Simulation summary

Formula  Symmetry  Functional  m_h* (ab plane) [m_e]  Hole effective mass along c [m_e]
Ba₂La₂NiW₂O₁₂  R-3m  r2SCAN+U  1.4  38